crystal & system & functional & remark & result \\
\hline
the reaction Ir(acac)(CO)2* → Ir(CO)2* + acac* on Ir(211) precovered with 5.5 H per nm² & 1.82 nm² cell, acac: acetylacetonate & r2SCAN+rVV10//rev-vdW-DF2 & the same calculation in rev-vdW-DF2 missed its lab check on clean surfaces' barriers & transition-state energy relative to the gas-phase reactant -3.22 eV; change in apparent activation energy relative to the clean surface, both measured from the gas phase 1.77 eV \\
gaseous GaMe2(NSi2H6) & name: (disilylamido)dimethylgallium & G0W0@ωB97X-D3(BJ)//ωB97X-D3(BJ) & - & binding energy of occupied level 1, counted from the highest, with levels of like energy grouped 9.7 eV \\